Calculated properties

compound; space group; system; experiment; functional; remark; result
cubic TmIrTe; F-43m, #216; -; -; r²SCAN+rVV10; 4f moments left out; magnetic moment per atom 0.0 μB/atom
monoclinic BaPtH3; C2/c, #15; -; -; r²SCAN+rVV10; -; calculated smallest direct gap 1.87 eV
tetragonal RbB2PO6(001); I4_1/acd, #142; -; -; r²SCAN; -; VBM depth below vacuum 7.2 eV
tetragonal MoTc2Si(111); P4/mmm, #123; -; -; PBEsol; -; work function 4.8 eV
trigonal MgZr2N3; P-3m1, #164; spin-orbit: if heavy; -; phonons alone in r²SCAN, at 300 K; -; "phonon-limited electrical resistivity at 300 K (r2SCAN, including any spin-orbit correction) 64.67 micro-ohm cm; electronic mean free path ℓ at T = 300 K from r²SCAN, with any spin–orbit coupling correction included 2.9 nm"
cubic K4Tl4Al6Si6O24ClF; P23, #195; -; -; r²SCAN; -; "crystallographic density Dx 3.63 g/cm3; energy relative to competing phases 14 meV per atom; cohesive energy 5.65 eV/atom"
orthorhombic Cs4Cu2Cd5S8; Pban, #50; -; -; r²SCAN; -; "shear modulus G 11 GPa; E 29 GPa"
Hf4AsN4Br2; P63/mmc; -; -; r²SCAN+D4; -; "crystallographic density Dx 8.96 g/cm3; energy relative to competing phases 24 meV per atom; total density of states (TDOS) at EF 0.13 per eV per atom"
fergusonite yttrium niobate; C2/c, #15; -; density 5.52 g/cm³; r²SCAN; -; "crystallographic density Dx 5.53 g/cm3; energy relative to competing phases -113 meV per atom; cohesive energy 7.12 eV/atom"
tetragonal BaMnAsF; P4/nmm, #129; -; -; r²SCAN; -; magnetic moment per atom 0.0 μB/atom
Zn2Ni3O8; C2/m; -; -; derived from AMSET without the carriers' screening of phonons (r²SCAN's bands fitted to HSE06's, with spin-orbit coupling), and from the phonons' Boltzmann equation (r²SCAN+U); -; ZT_max (n-type, T = 900 K, κph scaled from 300 K) 0.21
tetragonal RbNaMgSb; P4/nmm, #129; -; -; r²SCAN; -; "width of the transparency window above the lowest plasmon 0.59 eV; photon-energy span of the hyperbolic band 0.76 eV; chroma 7; CIE 1976 lightness (L*) 63; a* (CIE 1976 L*a*b*) -4; CIE 1976 colour parameter b* -6"